{"compound": "Rh", "system": "Ir substitutional", "method": "r²SCAN", "remark": "the same calculation in PBEsol missed its lab check", "isotropic elastic dipole (positive for lattice expansion) [eV]": 0.8}
{"compound": "fcc Ir", "space_group": "Fm-3m", "system": "Ga on Ir's site", "method": "RPBE", "remark": "the same calculation in PBEsol missed its lab check", "isotropic elastic dipole (positive for lattice expansion) [eV]": 0.5}
{"compound": "Mo", "space_group": "Im-3m", "system": "vacancy of Mo, in the lowest form on its migration path", "method": "r²SCAN", "remark": "the same calculation in PBEsol missed its lab check", "isotropic elastic dipole (positive for lattice expansion) [eV]": -9.4}
{"compound": "diamond cubic Si", "space_group": "Fd-3m", "system": "interstitial Ti, in the lowest form on its migration path", "method": "GGA-PBEsol", "remark": "the same calculation in r2SCAN missed its lab check", "triply degenerate eigenvalue of the elastic dipole tensor (q = +1, EF = Ev, > 0 for dilatation of the crystal) [eV]": 3.8}
{"compound": "rock-salt TiC", "space_group": "Fm-3m", "system": "Hf on Ti's site", "method": "r²SCAN", "remark": "not checked against measurements", "isotropic elastic dipole (positive for lattice expansion) [eV]": 8.4}
{"compound": "B2 RuAl", "space_group": "#221", "system": "Mg incorporated on the Al sublattice", "method": "RPBE", "remark": "not checked against measurements", "isotropic elastic dipole (positive for lattice expansion) [eV]": 4.1}
{"compound": "Ag", "system": "Cd substitutional", "method": "RPBE", "remark": "the same calculation in PBEsol missed its lab check", "isotropic elastic dipole (positive for lattice expansion) [eV]": 1.4}
{"compound": "Ta", "space_group": "Im-3m", "system": "Mg on Ta's site", "method": "r²SCAN", "remark": "the same calculation in PBEsol missed its lab check", "isotropic elastic dipole (positive for lattice expansion) [eV]": 2.0}
{"compound": "diamond-cubic Ge", "space_group": "Fd-3m", "system": "Hf on Ge's site, in its lowest form at each charge", "method": "HSE", "elastic dipole P at charge 0, with Pij = P δij (positive for expansion of the host) [eV]": 6.8}
{"compound": "fluorite-type CoSi₂", "system": "Fe incorporated on the Co sublattice", "method": "GGA-PBEsol", "remark": "not checked against measurements", "isotropic elastic dipole (positive for lattice expansion) [eV]": 0.8}
{"compound": "fcc Co", "system": "lattice vacancy", "method": "GGA-PBEsol", "remark": "the same calculation in RPBE missed its lab check", "isotropic elastic dipole (positive for lattice expansion) [eV]": -5.1}
{"compound": "bcc Fe", "space_group": "Im-3m", "system": "Al on Fe's site", "method": "RPBE", "remark": "this method missed its lab check", "isotropic elastic dipole (positive for lattice expansion) [eV]": 4.4}